Computed values

third transition state in the aqueous cleavage of the Si-O bond of Si(NH2)2(OH)-OSiH3 (a cluster model of silicon oxynitride) by two HF, 3 further explicit waters, etchant at 1 mol/L, its parts already together, associative path; at this point: Si-O forms and H transfer; ωB97M-V/SMD//B3LYP-D4; Si-O WBO (bond to leaving group) 0.67; IAO atomic charge at the Si centre 1.89 e; IAO charge on the leaving O -1.02 e; Wiberg bond index of the forming Si–O bond 0.10
ruthenium(0001) carrying a quarter monolayer of oxygen in hcp hollows, (2×2), band of the umbrella of CH3 bonded to Pt (the lower in wavenumber of 2 such; 2 modes per cell) at the reacting site after the step Pt(MeCp)Me3 → C9H15Pt* + H* (Pt(MeCp)Me3 dissociates at a C-H bond of the ring's methyl), A$_{cell}$ = 1.0 nm²; DFT (PBEsol) (remark: not checked against measurements; the product may have lower forms); I$_{IR}$ per cell (E ⊥ surface) 2.9 km/mol
wurtzite ZnO (P63mc), In on Zn's site next to N on O's site, charge +1, spin 1/2, about C1 symmetry, nucleus: N with 3 Zn at 1.98 to 2.12 Å and 1 In at 2.07 Å, part of the defect and with the most spin; PBEsol on HSE06 geometries; isotropic ¹⁴N hfcc 11.5 MHz; ¹⁴N anisotropic hyperfine constant b (A∥ = a + 2b) 19.3 MHz; ¹⁴N NQCC 2.82 MHz; local spin population from Voronoi analysis 0.425 electrons
gas-phase reaction SiHCl$_{2}$OCH$_{3}$ + CH$_{3}$OH → SiHCl(OCH$_{3}$)$_{2}$ + HCl; CCSD(T)//ωB97X-D3(BJ) (remark: the same calculation in ωB97M-V missed its lab check on activation energies; part of the path wasn't followed, so the barrier may be higher); ΔH‡ (298 K, singlet path, vs. separated reactants) 48.6 kJ mol⁻¹
alpha-Al2O3 (R-3c), Hg on Al's site, charge 0, spin 1/2, about C1 symmetry, nucleus: O with 3 Al at 1.87 to 2.02 Å and 1 Hg at 2.20 Å, with the most spin; HSE06 hybrid DFT; Fermi contact hyperfine coupling a$_{iso}$ of ¹⁷O -53.8 MHz; anisotropic part b of the ¹⁷O hyperfine interaction (A∥ = a$_{iso}$ + 2b) -42.8 MHz; nuclear quadrupole coupling constant of ¹⁷O -4.46 MHz; quadrupolar asymmetry parameter η$_{Q}$ 0.66; local spin population from Voronoi analysis 0.247 electrons; spin-up minus spin-down s occupation in the atom's PAW sphere 0.008 electrons
interstitial O near the a-Al$_{2}$O$_{3}$/a-In$_{3}$GaZn$_{2}$O$_{8}$ interface, site 2.2 Å deep on the a-Al$_{2}$O$_{3}$ side of interface 1, coordination 1 Al + 1 In + 1 O for q = +2, 2 Al + 1 In for q = -2; HSE06 hybrid DFT (remark: one site in one model; not converged with the cell's size; this method missed its lab check); E$_{t}$ − E$_{v}$ (0/-1), a-In$_{3}$GaZn$_{2}$O$_{8}$ 2.00 eV; separation between the amorphous In$_{3}$GaZn$_{2}$O$_{8}$ conduction-band edge and the 0/-1 trap level, E$_{C}$ − E$_{t}$ 0.26 eV; E$_{t}$ − E$_{v}$ (0/-1), a-Al$_{2}$O$_{3}$ 1.94 eV; separation between the amorphous Al$_{2}$O$_{3}$ conduction-band edge and the 0/-1 trap level, E$_{C}$ − E$_{t}$ 3.50 eV
ZrO$_{2}$ + 6.25 at.% Sn (cation basis), orthorhombic Pbca, antipolar, on a (111) polar-phase template at 0% epitaxial strain, in its own energetically favored orientation, one Zr$_{30}$Sn$_{2}$O$_{64}$ quasirandom configuration; r2SCAN+rVV10; cell volume per cation 33.71 Å3; mean in-plane stress (tensile positive) 1.3 GPa
Ru atom at an interstitial site inside a suspended 2H-WSe$_{2}$ monolayer; rev-vdW-DF2 (remark: the same atoms are lower as another defect; not checked against measurements); binding energy of the free neutral atom to the sheet (positive if bound) 2.54 eV
gaseous SnCl3(hfac), name: trichloro(hexafluoroacetylacetonato)tin; G0W0@ωB97X-D3(BJ)//ωB97X-D3(BJ); binding energy of occupied level 1, counted from the highest, with levels of like energy grouped 11.0 eV
the aqueous cleavage of the Zr-N bond of Zr(OH)3-NHZr(OH)3 (a cluster model of the oxidised surface of a nitride of Zr) by HF with H3O⁺, 3 further explicit waters, etchant at 1 mol/L, its parts already together, a path on which the metal first binds the new group; ωB97M-V/SMD//B3LYP-D4 (remark: this method missed its lab check; includes the metal's uptake of water; the metal may hold too few waters; forms with a further bridge, which can be much lower, were left out); electronic energy of TS2 (Zr–N bond cleavage and 2 H transfers) relative to separated reactants -270.6 kJ mol⁻¹
hydroxylated monoclinic HfO$_{2}$(001) with 7.6 bridging OH per nm², ordered monolayer of the silanetriol C4H12O3Si (O-H* + R-Si(OH)3 → O-Si(OH)2R* + H2O, R = butyl), coverage 3.79 molecules nm⁻², 1 per surface cell; optB88-vdW on rev-vdW-DF2 geometries (remark: not checked against measurements; the silanes aren't cross-linked); monolayer formation energy per molecule from the uncoated substrate and the vapor (negative values favorable) -1.53 eV
rutile SnO2 (P42/mnm), N on O's site next to N on O's site, charge +1, spin 1/2, about C1 symmetry, nucleus: Sn with 4 O at 1.96 to 2.08 Å and 2 N at 2.09 to 2.14 Å, 2.09 Å from the atom with the most spin; r2SCAN on HSE06 geometries (remark: this charge is never the stable one); local spin population from Voronoi analysis 0.002 electrons
cubic Sc2O3 (Ia-3), Ni on Sc's site, on the 8a site with 6 O neighbours at a mean 2.12 Å, with the pure elements as reservoirs; HSE06 hybrid DFT (remark: a hybrid suits this metal reservoir poorly; not checked against measurements); formation energy at the VBM for charge state -2 14.65 eV
ordered Ga$_{0.25}$Al$_{0.75}$P (P$\bar{4}$3m, No. 215), $\mathrm{Li_{Al}}$ defect, alloy with an ordered atomic arrangement; HSE06 hybrid DFT; maximum stable charge state, q$_{max}$ 4 e; lower limit of the stable charge states -2 e
zinc-blende gallium(III) arsenide, $\mathrm{O_{As}}$–$\mathrm{Mg_{Ga}}$ pair, lowest formation energy configuration for each q; r2SCAN meta-GGA (remark: one charge would lose its carrier to a band); double acceptor level (-1/-2) above E$_{v}$ 1.02 eV; rate of change with pressure of E$_{T}$ − E$_{V}$ for the (-1/-2) level -10 meV/GPa; d(E$_{C}$ − E$_{T}$)/dp, -1/-2 level 121 meV/GPa
dimerized (100) face of Si$_{0.5}$Ge$_{0.5}$, each dimer carrying OH on its silicon atom and H on its germanium atom, with the OH groups zigzagging from side to side along the row, N atom (in F2N; bonded to 2 F, and to Ge of the surface) of reacted NF3 (split into F2N (on Ge) and F (on Si)), at a coverage of 0.82/nm²; r2SCAN on r2SCAN+rVV10 geometries (remark: one random arrangement of the alloy; other products may be lower); atoms-in-molecules (AIM) charge on N in the ground state 0.18 e